DFT results

Crystal, System, Theory, Remark, Result
InGaZnO4 in the amorphous phase, "Zn atom (bonded to 5 O; to 4 O without the defect; 4.00 Å from the defect) at interstitial H (charge -1; as H on metal; nearest metals Zn at 1.8 Å, In at 2.0 Å, Ga at 2.8 Å, Ga at 3.1 Å and In at 3.2 Å)", HSE06 on r²SCAN geometries, such values missed their lab check; a learned potential made the glass; usually not the lowest form at this charge, ⁶⁷Zn C_Q -22.8 MHz
PhSH adsorbed on amorphous SiO2 with 2.1 OSiMe3 and 2.1 OH per nm², "adsorbed as the whole molecule, 0.69 per square nanometre", RPBE-D3//r²SCAN+rVV10, "not checked against measurements; one small patch, and a learned potential made the glass", adsorption energy (negative if bound) -0.56 eV